DFT-r2SCAN run on Sc6Si in P-3m1 (remark: the magnetic order is undecided) finished: net moment = 0.14 μB/atom
DFT-r2SCAN run on TaSrSO7 in C2/m finished: density = 5.35 g/cm³, energy above competing phases = 154 meV/atom, cohesive energy = 5.64 eV/atom
r²SCAN+rVV10 run on TaSc2MgS6 in I-4m2, NM calculation finished: computed least direct gap = 0.13 eV
r²SCAN+rVV10 run on MnTbAsTe in Pmmn finished: volume = 24.9 Å³/atom
DFT-r2SCAN run on Mn2CuHg in Fm-3m finished: volume = 15.7 Å³/atom
DFT-HSE06 run on Ti2NaGe2NOF18 in P21 finished: computed least direct gap = 5.65 eV
DFT-r2SCAN run on Ta7Si in Pm-3 finished: volume = 17.5 Å³/atom
DFT-r2SCAN run on Ba2Ag2WTe5 in P-1 finished: density = 6.56 g/cm³, energy above competing phases = 67 meV/atom, cohesive energy = 3.77 eV/atom, states at Fermi level = 0.07 per eV per atom